{"formula": "O vacancy with added NH near the interface of SiO2 on the polar faces of GaN", "case": "amorphous SiO₂ on GaN(0001) (Ga face), interface no. 1, 0.7 Å from the interface into the SiO₂", "xc": "HISS", "remark": "one site in one model; the same calculation in HSE06 missed its lab check", "transition level above valence band of GaN (+2/+1) [eV]": 0.34, "transition level above valence band of GaN (+1/0) [eV]": 0.64}